Calculated properties

crystal, case, functional, remark, lower-bound estimate of the decadic logarithm of the uptake-rate ratio of Mo(110) to hydroxylated SiC at 250 °C, lower-bound estimate of the decadic logarithm of the uptake-rate ratio of Mo(110) to hydroxylated SiC at 400 °C, lower-bound estimate of the decadic logarithm of the uptake-rate ratio of Mo(110) to hydroxylated SiC at 550 °C, "upper-bound log₁₀ uptake-rate ratio, Mo(110)/hydroxylated SiC, at 250 °C", "upper-bound log₁₀ uptake-rate ratio, Mo(110)/hydroxylated SiC, at 400 °C", "upper-bound log₁₀ uptake-rate ratio, Mo(110)/hydroxylated SiC, at 550 °C"
"bare Mo(110) versus 4H-SiC(0001), with one OH on each top Si atom", "initial uptake of MoO2Cl2 after the inhibitor aniline (100 Pa; a full layer wherever it stays), precursor at 10 Pa", transition-state theory on rev-vdW-DF2//r²SCAN+rVV10 (no better than guessing on published processes), "this method missed its lab check on sticking probabilities; first steps on ideal surfaces, not a film's selectivity; the limits are for a further step that takes 1 s or no time; this approach missed its lab check on selectivity; uptake on Mo(110) may be too high; uptake on hydroxylated SiC is rough", -2.2, -1.5, -1.1, 7.8, 6.3, 5.3